Calculated properties

Task: estimate the N12 result for rhombohedral In2Ga3As3Bi2 in R3m, #160.
Answer: enthalpy of formation 0.0 eV per atom

Task: estimate the rev-vdW-DF2 result for monoclinic In8SnPb in C2/m, #12 (remark: doubtful: it includes the strain energy of another functional's geometry).
Answer: enthalpy of formation 0.0 eV per atom